Computed values

Compound & Case & Functional & Remark & Result \\
\hline
gaseous Ru(CO)(PMe3) & name: carbonyl(trimethylphosphine)ruthenium & ωB97X-D3(BJ) & a ground state's spin is unsure & r(Ru-C) (center to ligand) 1.763 Å; d(Ru–P) 2.153 Å; θ(C–Ru–P) 85 degrees \\
single gas-phase pair of neutral Li and Ca atoms & lowest electronic state found, classical scattering, repulsive part of the potential, vs. center-of-mass energy & scalar-relativistic ωB97M-V & not checked against measurements & momentum transfer cross-section σ$_{mt}$ at a collision energy of 100 eV 1.73 Å²; momentum transfer cross-section σ$_{mt}$ at a collision energy of 300 eV 0.765 Å²; momentum transfer cross-section σ$_{mt}$ at a collision energy of 1000 eV 0.289 Å²; momentum transfer cross-section σ$_{mt}$ at a collision energy of 3000 eV 0.0962 Å² \\